First-principles data

amorphous Si3N4 surface with 4.3 NH2 and 4.3 NH groups per nm², Ga atom (bonded to 3 C, and to N of the surface) of intact adsorbed GaMe3, areal coverage of 0.86 per square nanometer by PBEsol ΔSCF on r2SCAN+rVV10 geometries (remark: not checked against measurements; one small patch, and a learned potential made the glass; the surface is metastable, as it has a lower form) → XPS shift ΔE_B of Ga 2p3/2 relative to Ga with 3 C neighbours in trimethylgallium vapour -2.95 eV